DFT results

In₂PtNiMg₂Li₂ (space group P4̄m2, No. 115)
functional: r2SCAN
D(E_F): 0.34 per eV per atom

Pd12Ag3Au (space group P4/mmm)
functional: r2SCAN
D(E_F): 1.00 per eV per atom

IrNiTi (space group P6₃/mmc, No. 194)
functional: r2SCAN
D(E_F): 0.60 per eV per atom

RhLa (space group P6₃/mmc, No. 194)
functional: r2SCAN
D(E_F): 0.32 per eV per atom

GaNi₈Ca₃ (space group R3m, No. 160)
functional: r2SCAN
D(E_F): 0.55 per eV per atom

Hf2TiNiRh2Al3 (space group Amm2)
functional: r2SCAN
D(E_F): 0.37 per eV per atom

Co₅HfY₄ (space group P4/mmm, No. 123)
functional: r2SCAN
D(E_F): 0.41 per eV per atom

Al₅Au₁₃ (space group C2/m, No. 12)
functional: r2SCAN
D(E_F): 0.26 per eV per atom

IrLa₄PSe₂ (space group P2/m, No. 10)
functional: r2SCAN+rVV10
D(E_F): 0.77 per eV per atom

ZnPtPd₁₄ (space group P4/mmm, No. 123)
functional: r2SCAN
D(E_F): 1.19 per eV per atom

RhRuZrHf (space group F4̄3m, No. 216)
functional: r2SCAN
D(E_F): 0.77 per eV per atom

SrSbSe₂F (space group P4/nmm, No. 129)
functional: r2SCAN+rVV10
D(E_F): 0.005 per eV per atom

Th2Rh5Ge2 (space group P4/mmm)
functional: r2SCAN
D(E_F): 0.32 per eV per atom

RuMnLaC₂ (space group I4̄m2, No. 119)
functional: r2SCAN
D(E_F): 0.44 per eV per atom

Co₆CaAs₄ (space group P6̄m2, No. 187)
functional: r2SCAN
D(E_F): 0.47 per eV per atom

Al₉Fe₂Ba (space group P6/mmm, No. 191)
functional: r2SCAN
D(E_F): 0.46 per eV per atom

Ir2CoGa (space group P4/mmm)
functional: r2SCAN
D(E_F): 0.69 per eV per atom

CaLaCuSi3 (space group Fmmm)
functional: r2SCAN
D(E_F): 0.40 per eV per atom

Sn₃Pt₄MgLa₂ (space group P4̄m2, No. 115)
functional: r2SCAN
D(E_F): 0.48 per eV per atom

AlNiNb (space group I4mm, No. 107)
functional: r2SCAN
D(E_F): 0.54 per eV per atom

SnAg₂Se₂ (space group R3̄m, No. 166)
functional: r2SCAN
D(E_F): 0.093 per eV per atom

SnAg₅Ca₆ (space group Immm, No. 71)
functional: r2SCAN
D(E_F): 0.54 per eV per atom

Pd₁₄NbSc (space group P4/mmm, No. 123)
functional: r2SCAN
D(E_F): 0.94 per eV per atom

Al₂Pt₉Zr (space group P4/mmm, No. 123)
functional: r2SCAN
D(E_F): 0.55 per eV per atom

Ta₄PdS₈ (space group P6₃/mmc, No. 194)
functional: r2SCAN
D(E_F): 0.46 per eV per atom

Ru₂NbTi (space group P4/mmm, No. 123)
functional: r2SCAN
D(E_F): 0.71 per eV per atom

Al₂Zn₃Ag₆ (space group R3̄m, No. 166)
functional: r2SCAN
D(E_F): 0.30 per eV per atom

In4Ga5 (space group I4/mmm)
functional: r2SCAN
D(E_F): 0.35 per eV per atom

InAg₂ (space group C2/c, No. 15)
functional: r2SCAN
D(E_F): 0.29 per eV per atom

Au₂SiTe₃ (space group Imm2, No. 44)
functional: r2SCAN+rVV10
D(E_F): 0.18 per eV per atom

Ni₄FeTi₅ (space group P4/mmm, No. 123)
functional: r2SCAN
D(E_F): 0.80 per eV per atom

InMg₂Ge (space group P2₁/m, No. 11)
functional: r2SCAN
D(E_F): 0.26 per eV per atom